First-principles data

Q: What does PBEsol ΔSCF on r2SCAN+rVV10 geometries give for a Cl atom (in Cl2Ga; bonded to Ga) of reacted GaCl3 (split into Cl2Ga (on Ni and Si) and Cl (on Si)) on clean NiSi(010) (Pnma setting, b the shortest axis) (coverage 0.89 × 10¹⁴ cm⁻²) (remark: its lab check passed, but had no case like this; the thin slab distorts; the surface is metastable, as it has a lower form; other products may be lower)?
A: The E_B(Cl 2p3/2) (E_F = 0, calibrated to one experimental line) is 197.86 eV.

Task: estimate the PBE0-D3(BJ) result for the gas-phase reaction SiH3Et → SiH4 + C2H4 (remark: not checked against measurements).
Answer: ΔH(298 K) of reaction 137.8 kJ/mol and ΔrS(298 K, 1 bar) 126 J/(mol K)

Task: estimate the rev-vdW-DF2 on r2SCAN+rVV10 geometries result for the reaction Ga-O + HF → Ga-F + H-O of one molecule with one Ga-O bond in InGaZnO₄ in non-crystalline form (mean of representative bonds, n = 3) (remark: the same calculation in r2SCAN+rVV10 missed its lab check on reaction energies; a learned potential made the glass; the search is unsure in glasses with a metal; many such bonds gave no path; at some sites the attacked bond doesn't fully break; at some sites it includes a lasting rearrangement of the glass).
Answer: energy of reaction from the separated gas molecule and glass, negative when energetically favored -0.06 eV

Q: What does r2SCAN on r2SCAN+rVV10 geometries give for a surface Ti atom (bonded to H and 8 Si, and to C of the adsorbate; level with the adsorbate-free surface's top heavy atom) beside reacted Pt(MeCp)Me3 (split into C3H9Pt (on Si and Ti) and C6H7 (on Ti)) on pristine C54 TiSi₂(001) (coverage 0.64 × 10¹⁴ cm⁻²) (remark: the thin slab distorts; the surface is metastable, as it has a lower form; other products may be lower)?
A: The ground-state partial charge on Ti from Bader analysis is 1.32 e and the net Bader charge of the core-ionized titanium atom, core-hole charge included is 0.91 e.

Task: estimate the r2SCAN on r2SCAN+rVV10 geometries result for reacted atomic O (turned into OH (with H from the slab, on Si)) on α-cristobalite SiO2(101) with 4.9 Si-H per nm² (coverage 0.61 × 10¹⁴ cm⁻²) (remark: other products may be lower).
Answer: change in the vacuum energy level from the adsorbate-free to the adsorbate-covered surface -0.15 eV

Task: estimate the optB88-vdW//rev-vdW-DF2 result for an adlayer of MoCp on Mo(110) (surface cell area 1.12 nm²) (remark: not checked against measurements).
Answer: average formation energy per adsorbate with respect to solid Mo, CH₄ gas and H₂ gas, 0.9 adsorbates/nm² 4.89 eV, average formation energy per adsorbate with respect to solid Mo, CH₄ gas and H₂ gas, 2.7 adsorbates/nm² 4.36 eV, average formation energy per adsorbate with respect to solid Mo, CH₄ gas and H₂ gas, 3.6 adsorbates/nm² 4.46 eV and average formation energy per adsorbate with respect to solid Mo, CH₄ gas and H₂ gas, 4.5 adsorbates/nm² 4.87 eV

Q: What does r2SCAN+rVV10 give for a single Pd adatom on hydroxylated α-Al2O3(0001), with 15.3 bridging OH per nm² (unreacted with the surface) (remark: this method missed its lab check)?
A: The E_b = E_slab + E_atom − E_slab+atom is 1.38 eV.

Task: estimate the r2SCAN result for an In atom (with a share of the trapped electrons; neighbours O at 2.08, 2.12, 2.27 and 2.29 Å; nearest metal In at 3.04 Å; 1.71 Å from the defect) at an O vacancy (charge 0; the missing O was bonded to 3 In; nearest metals In at 1.7 Å, In at 2.0 Å, In at 2.1 Å, In at 3.7 Å and In at 3.7 Å) in amorphous In-Ga-O with In:Ga = 3:1 (remark: not checked against measurements; a learned potential made the glass; the structure isn't a minimum in HSE06; it may ionize in a larger cell; with the core hole its sign may differ).
Answer: In 1s BE shift (initial state only) vs. mean In BE of the defect-free film 0.32 eV and initial-state In 1s core-level binding energy shift relative to the same atom in the defect-free structure 0.64 eV

Task: estimate the RPBE on rescaled r2SCAN geometries result for one hydrogen atom captured by a single vacancy in hexagonal Os (P6₃/mmc) (H adjacent to 3 Os, relative to the vacancy-free host and H₂ gas) (remark: not checked against measurements).
Answer: heat of solution without zero-point correction 3.25 eV and solution energy including r2SCAN zero-point energy 3.30 eV

Q: What does PBE0-D3(BJ) on r2SCAN+rVV10 geometries give for the reaction B-C + H2 → B-H + H-C of one molecule with one B-C bond in a-SiBCN containing 8 at.% H (Si₂₈B₂₄N₅₄C₈H₁₀ cell) (at one representative 1.61 Å B–C bond, attacked B coordinated by 2 N and 1 C, leaving C by 1 B and 3 Si at 102°, 110° and 132° to that bond) (remark: not checked against measurements; the glass is a bond-switching model; this glass's gap and easiest reactions may be those of defects)?
A: The insertion energy of the intact molecule from the gas phase to a site beside the bond in the empty glass is -0.18 eV.

Task: estimate the PBEsol on r2SCAN geometries result for vacancy-assisted Ag migration in hexagonal TiB₂ (P6/mmm) (replacing titanium, with a titanium-site vacancy as its partner) (remark: the same calculation in r2SCAN missed its lab check; may not be converged with the cell's size).
Answer: Q at fixed vacancy concentration 5.18 eV

Task: estimate the HSE06 result for a Ga dangling bond (backed by three N) with added OH near the interface of Al2O3 on Al0.25Ga0.75N(0001) (Al₂O₃/Al₀.₂₅Ga₀.₇₅N interface 1, gallium-polar (0001) orientation of the Al₀.₂₅Ga₀.₇₅N, 0.8 Å into the Al₀.₂₅Ga₀.₇₅N) (remark: one site in one model; the passivant also bonds to other atoms).
Answer: total spin magnetization in charge state 0 0.00 Bohr magnetons

Q: What does r2SCAN+rVV10 give for Cs single atom + V_Se(top) + V_Se(bottom), same column, in free-standing 1H-MoSe₂ monolayer (remark: this method missed its lab check)?
A: The binding strength at the deepest site, measured from the isolated atom (positive if bound) is 2.97 eV, the relative energy of the permeation transition state (reference: isolated atom) is 2.42 eV, the E_f at the lowest-energy site (μ_Cs = bulk Cs) is -2.19 eV, the energy relative to bulk Cs at the transition state for passing through is 3.20 eV, the energy at the most stable site relative to an adatom on the pristine sheet is -1.14 eV and the energy at the top of the pass-through path measured from the adatom state on the pristine monolayer is 4.26 eV.

Q: What does rev-vdW-DF2 give for CH₃C(C)CH* dissociation into CH₃CC* and CH* on W(110) (remark: this method missed its lab check)?
A: The E_a from the adsorbed reactant is 0.39 eV.

Task: estimate the r2SCAN-D4//PBE0-D3(BJ) result for the gas-phase reaction Ta(NtBu)(NMe2)3 → Ta(NtBu)H(NMe2)2 + MeN=CH2 (remark: not checked against measurements).
Answer: ΔH(298 K) of reaction 190.1 kJ/mol

Q: What does HSE06 on r2SCAN+rVV10 geometries give for tantalum substituted on the hafnium site at the 180° domain wall on (010) in ferroelectric Pca2_1 HfO₂ (locally Pbca boundary, tetragonal motif reversed, polar layers not offset, defect with charge +1 at (0, 0, 0) in the paraelectric parent cell, 53 Å² of boundary per defect) (remark: not checked against measurements; uncorrected for its images' field, which can attract the wall)?
A: The trapping energy of the defect at the domain wall, positive if attractive is -0.007 eV and the magnitude of the defect energy difference between the two domains is 0.000 eV.